Relaxed structures from a DFT study of interstitial O near the interface of amorphous Al2O3 on amorphous InGaZnO4

They can include metastable forms and reference structures, such as a clean host or a free molecule. Learned potentials proposed many of the starting structures, and made any amorphous part.

A periodic cell (Al104Ga40In40O317Zn40, charge -2), relaxed in HSE06:
541
Lattice="11 11 0 -11 11 0 0 0 25.6374" pbc="T T T"
O 5.289 6.917 0.08
O -3.427 9.461 0.198
O 0.232 9.907 0.213
Ga -2.725 14.689 0.214
O 0.222 20.909 0.221
Ga -2.738 3.736 0.279
In 2.473 3.832 0.428
In 2.575 14.96 0.517
O -5.314 7.222 0.622
Zn -4.138 11.2 0.631
Zn -7.477 11.518 0.648
Zn 6.917 11.284 0.656
Zn 3.504 11.579 0.662
O -1.92 16.265 0.798
Ga -5.53 16.149 0.92
Ga -5.328 5.335 1.047
In -7.428 7.551 1.046
O -2.104 5.324 1.059
In -0.127 6.105 1.11
In 3.406 7.376 1.081
O 1.296 7.709 1.118
In -1.609 9.054 1.054
O -5.244 14.154 1.087
In 0.025 17.134 1.122
O 1.422 18.719 1.091
In -1.792 20.047 1.062
O 5.798 14.237 1.165
O 3.657 5.258 1.346
O 3.825 16.425 1.279
O -1.959 2.677 1.599
O -7.697 9.819 1.596
O 3.289 9.855 1.56
O -7.989 13.159 1.625
O -1.991 13.717 1.622
Zn -0.07 13.89 1.623
O 0.333 0.958 1.713
Zn -0.055 2.879 1.65
O 7.207 7.947 1.674
O 0.337 11.95 1.722
O 3.037 13.223 1.674
Zn -9.591 9.64 1.796
Zn 1.431 9.666 1.799
Zn -2.868 17.274 2.071
O 0.807 4.499 2.209
O 0.915 15.459 2.182
O -5.214 11.281 2.295
O 5.791 11.272 2.35
O -1.193 18.483 2.413
O -1.308 7.489 2.51
O -2.187 10.505 2.5
O 8.741 10.578 2.511
Ga -5.205 13.104 2.534
Ga 5.728 13.111 2.546
O -4.703 16.471 2.624
O -4.648 5.584 2.83
Zn -2.591 5.803 2.936
O 4.295 7.724 2.956
O -6.724 7.722 3.065
Ga -0.625 11.247 3.112
Ga 10.33 11.273 3.074
In 4.216 9.897 3.42
Ga -8.151 13.022 3.434
Zn -2.19 2.862 3.5
O 0.455 9.703 3.505
In -6.752 9.896 3.47
Ga 2.789 13.044 3.477
Zn -2.16 13.895 3.532
O 0.388 20.724 3.48
O 1.241 6.773 3.744
In 6.251 7.459 3.724
O 1.097 17.703 3.699
O -3.843 13.043 3.768
O 7.101 13.092 3.778
O -6.399 13.674 3.846
Ga 1.391 4.913 3.942
Ga -0.168 7.931 3.911
O 4.566 13.676 3.891
Zn 4.971 15.688 3.932
Ga -0.238 18.937 3.911
Zn -5.964 15.753 3.977
Ga 1.327 15.871 3.994
In -3.607 10.914 4.128
In 7.317 10.954 4.128
O -8.103 11.361 4.171
O 2.885 11.371 4.167
O 1.642 3.024 4.33
O -1.739 4.543 4.257
In -5.021 7.345 4.269
Zn 2.898 18.104 4.284
Zn 3.085 7.1 4.44
O -4.985 9.404 4.396
O 1.59 14.03 4.408
O -0.905 1.469 4.464
O 5.934 9.414 4.54
O -0.923 12.374 4.501
O 3.239 5.152 4.581
O -1.375 15.239 4.593
O 3.214 16.172 4.56
O -3.028 17.942 4.79
O -3.148 6.901 4.955
Zn -9.426 10.166 5.032
O -8.049 8.831 5.131
Zn 1.669 10.1 5.077
O 3.139 8.863 5.166
Ga -5.287 13.411 5.449
O -4.764 15.19 5.429
O -2.292 10.079 5.538
O 8.708 10.118 5.469
Ga 5.717 13.468 5.487
O 6.151 15.274 5.499
Zn 0.127 2.982 5.633
O -0.436 8.068 5.68
Zn -0.031 14.129 5.658
O -0.387 19.157 5.692
O 0.833 4.905 5.849
O 5.256 6.776 5.766
In -2.767 16.088 5.808
In -2.799 5.02 5.935
O -4.444 11.882 5.913
O 6.712 12.027 5.973
O 0.936 16.021 5.97
O -5.974 6.871 6.121
In 2.779 4.058 6.372
In 2.785 15.079 6.413
In -2.416 19.239 6.388
In -2.391 8.223 6.506
In 4.753 8.589 6.548
In -1.17 11.506 6.49
In 9.762 11.566 6.454
O -6.833 13.363 6.568
O 4.184 13.392 6.601
Zn 0.202 6.513 6.707
O 0.855 10.693 6.741
O -10.208 10.765 6.724
Zn 0.25 17.625 6.733
In -7.145 8.335 6.938
O -1.238 2.614 7.045
Zn -8.218 11.976 7.085
Zn 2.746 12.007 7.067
O 1.51 2.547 7.172
O 4.337 10.567 7.182
O -1.177 13.512 7.151
O 1.52 13.568 7.192
Zn -5.341 16.425 7.229
O -1.698 6.318 7.341
O -6.847 10.43 7.288
O -1.686 17.422 7.308
Zn -5.383 5.425 7.367
O 1.508 7.594 7.647
O 6.891 8.839 7.57
O 1.703 18.775 7.645
In -4.585 10.835 7.652
In 6.452 10.972 7.701
O -3.532 15.444 7.67
O -3.596 4.421 7.772
O -3.963 8.813 7.784
O 4.044 4.549 7.95
Ga 0.842 9.268 7.95
Ga 0.821 20.392 7.971
O -2.548 11.417 8.148
O 4.001 15.53 8.057
O 8.495 11.438 8.171
In -2.879 13.586 8.47
In 8.117 13.585 8.506
Ga -6.536 13.764 8.524
O -4.881 12.919 8.643
Ga 4.423 13.733 8.576
O 4.303 8.332 8.683
O -0.85 9.122 8.723
O 6.115 12.928 8.723
O -0.846 20.148 8.738
In 0.257 3.053 8.796
In 0.264 14 8.822
Zn -2.499 16.559 8.937
Zn -2.496 5.543 9
O -6.804 8.365 9.029
Ga 3.929 10.192 9.005
O -7.63 12.224 9.11
O 3.376 12.159 9.069
O 6.002 6.13 9.182
Ga -7.091 10.271 9.178
O -5.069 6.135 9.265
Zn 2.457 7.466 9.286
O 2.086 9.764 9.29
O -9 9.847 9.379
O 0.002 1.168 9.632
O -1.566 3.818 9.628
In -4.695 8.162 9.635
In 6.302 8.166 9.557
O -1.564 14.849 9.617
Zn 2.256 18.644 9.593
O 5.731 10.348 9.738
O 0.033 12.105 9.655
O -5.28 10.407 9.774
O 1.688 3.958 9.971
In -1.587 10.925 9.972
In 9.437 10.939 10.013
O 1.663 14.923 10.032
Zn 1.762 11.477 10.148
O -2.669 7.077 10.232
Ga -0.987 7.918 10.178
Zn -9.275 11.592 10.178
O -2.687 18.127 10.188
Ga -1.011 18.945 10.187
Ga 4.789 5.34 10.313
O -6.452 14.492 10.334
Ga 4.684 16.308 10.325
O 0.494 6.929 10.421
O 4.502 14.447 10.394
O 0.49 17.967 10.427
Zn -4.813 12.255 10.54
Zn 6.157 12.208 10.585
O -2.868 12.512 10.578
O 8.113 12.472 10.613
O 3.341 6.522 10.657
O 3.222 17.454 10.756
Ga 2.893 3.104 11.147
Ga 2.848 14.05 11.213
O -1.254 9.381 11.346
O -1.241 20.397 11.371
In 1.187 5.381 11.583
In 1.185 16.352 11.616
In -1.803 2.843 11.714
O 2.21 12.422 11.736
In -1.781 13.873 11.702
O -8.777 12.512 11.755
O -5.103 8.496 11.945
O -7.613 9.378 11.876
O 3.387 9.374 11.903
O -5.55 5.937 12.002
O 5.493 5.96 11.985
Zn -3.455 6.268 11.961
Ga -6.767 7.527 11.98
Ga 4.248 7.559 11.974
O 5.905 8.521 11.968
Zn -3.439 17.296 11.956
O -0.039 3.702 12.178
O -5.717 12.231 12.219
O 5.29 12.215 12.268
O -0.042 14.714 12.26
O 2.86 4.37 12.45
O -2.843 4.523 12.419
Zn -5.994 10.347 12.401
O -2.866 15.537 12.391
Zn 4.979 10.341 12.468
O 2.834 15.297 12.533
O -0.857 12.119 12.818
O -0.821 1.164 12.864
Ga 1.008 1.339 13.121
Ga -1.201 8.922 13.125
Ga 0.97 12.259 13.082
O -2.705 7.742 13.226
O -2.694 18.757 13.227
Ga -1.2 19.939 13.159
Zn 4.357 4.983 13.428
Ga -8.702 9.128 13.361
Ga 2.282 9.098 13.363
Zn 4.373 15.914 13.424
O 3.315 7.31 13.516
O 0.552 8.255 13.457
O 3.29 18.361 13.523
O 0.559 19.298 13.475
O 0.587 5.595 13.668
Ga 5.956 13.048 13.729
Ga -5.07 13.067 13.684
O 0.574 16.634 13.663
Ga -4.315 8.431 13.759
Ga 6.692 8.442 13.775
O -3.225 13.2 13.793
O 7.808 13.2 13.833
Al 0.008 3.991 13.924
O -9.427 10.794 13.941
O 1.537 10.74 13.956
O -5.136 14.872 13.999
O 5.893 14.855 14.017
Al 0.071 15 14.047
Al -3.221 4.064 14.08
O -4.761 10.179 14.068
O 6.265 10.194 14.097
Al -3.233 15.067 14.05
O 1.052 13.557 14.335
O 1.05 2.659 14.379
O -1.5 9.926 14.612
O 9.491 9.936 14.645
Al 0.659 6.956 14.682
Al 0.647 17.988 14.69
In -1.698 12.068 14.784
In 9.317 12.06 14.834
O -1.542 14.816 14.837
O -1.504 3.865 14.866
O -3.515 16.577 15.043
O -3.52 5.568 15.06
O -7.889 9.228 15.129
O 3.117 9.205 15.114
O -5.246 7.6 15.223
O 5.75 7.602 15.228
Al -7.342 7.499 15.334
Al 3.672 7.498 15.348
O 4.156 5.698 15.396
O -5.692 12.454 15.361
O 5.331 12.454 15.404
O 4.14 16.69 15.357
O -0.792 7.212 15.625
O 2.001 6.76 15.75
Al 1.966 10.414 15.707
Al -9.037 10.451 15.687
Al -4.823 10.931 15.661
Al 6.201 10.931 15.698
O -0.792 18.244 15.656
Al -5.161 5.661 15.837
Al -5.143 16.673 15.839
O 1.991 17.764 15.758
O 3.084 3.432 15.909
O 3.09 14.396 15.873
Al 1.414 2.562 16.148
Al -2.355 6.478 16.083
Al -1.15 8.952 16.06
Al 1.417 13.517 16.093
O 0.683 15.263 16.128
Al 2.467 16.04 16.104
Al -2.363 17.492 16.08
Al -1.175 19.979 16.125
Al 2.514 5.087 16.197
O -3.184 11.306 16.206
O 7.836 11.308 16.251
O -8.753 12.024 16.325
O 2.248 11.995 16.33
O -0.451 1.892 16.448
O 0.725 4.29 16.441
O -2.794 8.237 16.385
O 8.176 8.241 16.372
O 0.479 9.622 16.408
O -0.459 12.869 16.436
Al -6.392 13.754 16.428
O 0.476 20.676 16.383
Al 4.593 13.735 16.467
Al -1.149 3.584 16.705
Al -1.159 14.565 16.656
O -5.466 9.744 16.787
O 5.535 9.752 16.794
O -5.223 15.077 16.776
O 5.749 15.08 16.8
Al -4.48 8.208 16.925
Al 6.495 8.213 16.947
O -2.077 5.132 17.222
O -2.904 13.779 17.225
O 8.085 13.794 17.238
O -2.065 16.122 17.191
O -7.04 7.66 17.294
O 4.01 7.675 17.348
O -4.341 6.381 17.362
O -4.331 17.375 17.372
Al -3.709 4.296 17.638
Al -3.69 15.287 17.623
O 2.723 10.141 17.669
O -8.273 10.162 17.685
Al -6.809 9.307 17.834
Al -3.091 12.129 17.764
Al 7.888 12.15 17.806
Al 4.216 9.339 17.887
O -6.691 12.911 17.93
O 2.527 16.21 17.872
O 2.62 5.268 17.964
O 4.272 12.898 17.972
O 1.542 2.547 18.131
Al 1.012 9.539 18.123
O 1.532 13.569 18.076
Al 0.98 20.581 18.09
Al -8.365 12.05 18.163
Al 2.616 12.03 18.181
Al 2.723 17.878 18.33
O -0.719 3.482 18.544
Al 1.126 4.337 18.512
Al 2.864 6.911 18.497
O -0.685 14.495 18.499
O -0.84 20.08 18.521
O 1.436 7.918 18.637
O -0.771 9.059 18.605
O -4.503 11.513 18.641
Al 1.142 15.3 18.622
O 1.358 18.942 18.554
Al -0.116 1.785 18.698
O -4.268 8.479 18.704
O 6.747 8.497 18.718
O 6.48 11.547 18.673
O -1.663 11.784 18.733
Al -0.108 12.78 18.657
O -10.136 11.188 18.849
O 0.878 11.194 18.829
O 9.325 11.789 18.759
O 0.084 5.745 18.867
O 0.103 16.736 18.872
Al -3.797 6.769 19.148
Al -3.807 17.801 19.145
Al -1.549 5.036 19.24
Al -1.553 16.028 19.213
O -3.545 4.729 19.342
Al -0.285 7.414 19.313
O -3.503 15.674 19.329
O -2.068 17.814 19.313
Al -0.321 18.419 19.258
O -2.067 6.824 19.371
Al -5.877 12.474 19.464
Al 5.085 12.466 19.518
O -6.454 9.331 19.615
O 4.562 9.478 19.606
Al -1.498 10.289 19.655
Al 9.438 10.269 19.65
Al -4.615 9.943 19.781
Al 6.334 9.93 19.832
O -7.641 11.856 19.879
O 3.441 17.745 19.943
O 3.289 11.855 19.954
O 3.538 6.753 20.134
O 1.811 4.258 20.327
O -5.071 6.376 20.331
O 1.857 15.25 20.337
O 6.023 6.325 20.375
O -5.006 13.765 20.437
O 0.408 1.875 20.484
O 7.965 10.147 20.526
O -2.998 10.151 20.485
O 0.443 12.91 20.453
O 5.933 13.813 20.459
Al -6.162 7.754 20.724
Al -10.069 11.162 20.729
Al 1.009 11.198 20.716
O -8.959 9.737 20.827
O 2.026 9.712 20.833
Al -4.802 15.571 20.779
Al 6.123 15.617 20.784
Al -7.266 10.429 20.933
O -5.423 11.318 20.872
O 5.584 11.367 20.926
O -1.239 15.709 20.947
O -1.236 4.69 20.965
O 0.126 7.431 21.036
Al 3.739 10.357 20.997
O 0.091 18.463 20.982
Al 2.921 5.415 21.079
O -0.554 10.4 21.084
Al 2.922 16.482 21.05
O -0.588 21.323 21.073
Al 4.967 7.481 21.266
Al 1.266 3.001 21.445
O -4.794 8.765 21.429
O 6.201 8.782 21.523
Al 1.287 14.008 21.471
O 4.356 4.487 21.61
O 4.347 15.595 21.643
Al 0.071 5.75 21.837
Al 1.692 8.155 21.809
Al -4.397 12.625 21.778
Al 6.549 12.678 21.824
Al 0.029 16.79 21.821
Al 1.636 19.165 21.762
O -7.387 8.268 21.978
O 3.598 8.411 22.133
Al -3.404 9.598 22.11
O 1.809 17.295 22.149
O 1.849 6.26 22.2
Al 7.586 9.638 22.18
O -2.761 13.328 22.2
O 8.222 13.347 22.228
O -3.837 4.865 22.291
O -3.829 15.844 22.326
Al -2.167 4.178 22.387
Al -2.148 15.209 22.393
O -10.037 11.406 22.533
O 1.027 11.449 22.526
O -8.354 13.401 22.461
O 2.67 13.472 22.506
O 0.453 3.969 22.641
O 0.437 14.998 22.633
O -7.161 10.915 22.732
O 3.896 10.959 22.804
Al -0.383 10.237 22.854
Al -6.89 14.28 22.858
Al 4.114 14.389 22.918
Al -0.431 21.2 22.87
O 5.132 6.658 22.991
O -1.944 9.058 22.957
O -3.989 11.091 22.983
O 7.001 11.146 23.047
O -1.952 20.04 22.983
O -1.213 5.918 23.103
O -5.436 13.298 23.086
O 5.595 13.454 23.133
O -1.26 16.945 23.087
O 0.741 8.848 23.276
Al -8.574 11.81 23.285
Al 2.481 11.864 23.307
O 0.75 19.84 23.257
O -5.987 6.478 23.587
Al -6.868 7.946 23.611
Al -4.451 5.766 23.691
Al -1.733 7.451 23.731
Al -5.655 10.852 23.675
Al -4.469 16.841 23.692
Al 4.185 7.962 23.773
Al 5.365 10.806 23.808
Al -2.32 12.686 23.801
Al 8.613 12.66 23.834
Al -1.78 18.447 23.818
O -1.021 11.515 24.138
O 9.964 11.538 24.149
O -1.701 14.501 24.135
O -1.723 3.527 24.177
O -3.434 7.163 24.155
O -5.63 9.149 24.201
Al 0.043 3.917 24.311
Al 0.08 14.924 24.322
O -3.46 18.166 24.337
O 5.357 9.145 24.436
O -6.973 14.48 24.619
O 4.019 14.492 24.684
O 2.823 19.105 24.74
O 2.76 7.96 24.771
O -8.892 11.543 24.95
Al 0.993 8.381 25
O 2.104 11.566 24.961
Al -5.31 13.616 24.953
Al 5.677 13.678 25.012
O -4.41 15.558 24.995
Al 1.008 19.418 25.003
O -4.358 4.627 25.086
O -3.51 12.943 25.124
O 0.941 5.114 25.209
O -0.778 7.657 25.211
Al -4.452 8.226 25.151
O -5.828 11.79 25.184
O 5.165 11.862 25.241
O 7.467 13.004 25.168
O 1.03 16.105 25.194
O -0.736 18.662 25.227
O 0.56 2.573 25.339
O 0.493 13.561 25.343
Al 0.386 0.722 25.482
Al 6.582 8.212 25.547
O 7.643 9.707 25.537
Al 0.395 11.741 25.485
